DFT results

crystal & system & functional & remark & result \\
\hline
non-crystalline HfO₂ with 6.7 surface OH groups per square nanometer & 2,2,6,6-tetramethyl-3,5-heptanedione (enol) adsorbed, 2.39 nm² cell & r2SCAN+rVV10 & one patch of a glass that a learned potential made & minimum O(molecule)–Hf(surface) distance 2.22 angstrom; minimum H(molecule)–O(surface) distance 1.38 angstrom; adsorption-induced elongation of the molecule's longest-stretched O-H bond 5 %; net QTAIM (Bader) charge of the adsorbed species -0.03 e \\
an isolated pair of neutral Li and Ta atoms & lowest electronic state found, head-on collision, by centre-of-mass energy & scalar-relativistic PBE0 & not checked against measurements & minimum internuclear distance at a collision energy of 300 eV 0.531 angstrom; minimum internuclear distance at a collision energy of 1000 eV 0.347 angstrom; minimum internuclear distance at a collision energy of 3000 eV 0.2182 angstrom \\
sinoite (Si₂N₂O) & N-site vacancy, charge -2, spin 1/2, about C1 symmetry, nucleus: N with 3 Si at 1.68 to 1.88 Å, 1.88 Å from the atom with the most spin & HSE & - & p-projected spin magnetization within the atom's PAW sphere 0.020 electrons \\
InGaZnO₄ (amorphous, low density, 5.53 g/cm³) & In atom (bonded to 6 O; 2.89 Å from the defect) at an O vacancy (charge 0; the missing O was bonded to 2 In, 1 Ga and 1 Zn; nearest metals Ga at 1.4 Å, Zn at 1.6 Å, In at 2.5 Å, In at 2.9 Å and Ga at 3.1 Å) & HSE06 on r2SCAN geometries & such values missed their lab check, which had only other elements; a learned potential made the glass & QCC C_Q for In-115 252 MHz \\